the reaction Al(N(CH3)2)(EtCp)* → Al(N(CH3)2)* + (EtCp)* on Al/Ni-terminated NiAl(110) was studied in rev-vdW-DF2 (remark: this method missed its lab check; no saddle was found on the path), where its ΔE_max of the proposed path vs. adsorbed reactant equals 0.96 eV.